Simulation summary

DFT (PBEsol) predicts that Sc4ZrPd5 [P4/mmm] has a mean atomic volume of 17.5 Å^3/atom.

DFT (r2SCAN) gives Y6GaTe5 [C2/m] a mean atomic volume of 29.1 Å^3/atom.

LAK gives CoIn4 [Pm-3m] a mean atomic volume of 26.4 Å^3/atom.

DFT (r2SCAN) predicts that InAl2GaAs2P2 [Pmm2] has a mean atomic volume of 22.8 Å^3/atom.